Computed values

Crystal; Case; Functional; Remark; Relative energy ΔE of the reactant complex (free gas + empty glass = 0) [eV]
amorphous SiO2 of ordinary density, built by bond switching; reaction Si-O + HCl → Si-Cl + H-O of one molecule with one Si-O bond, at one 1.63 Å bond picked for a low product, with the attacked Si bonded to 4 O, and the leaving O to 2 Si at an angle of 130° to the bond; r²SCAN on r²SCAN+rVV10 geometries; "not checked against measurements; the glass is a bond-switching model"; -0.07
Si44O66 model of amorphous SiOₓ with x = 1.5; reaction Si-O + HCl → Si-Cl + H-O of one molecule with one Si-O bond, attack on Si bonded to 4 O, cleaving one 1.63 Å bond to O that bridges 2 Si at 153°, site chosen for low product energy; PBE0-D3(BJ) on r²SCAN+rVV10 geometries; "not checked against measurements; the glass is a bond-switching model"; -0.07
GeSe2 (amorphous); reaction Ge-Se + H2S → Ge-SH + H-Se of one molecule with one Ge-Se bond, one representative site, d(Ge–Se) = 2.39 Å, ∠Ge–Se–Ge = 80°, attacked Ge bound to 4 Se, leaving Se to 2 Ge; rev-vdW-DF2 on r²SCAN+rVV10 geometries; "not checked against measurements; a learned potential made the glass"; 0.30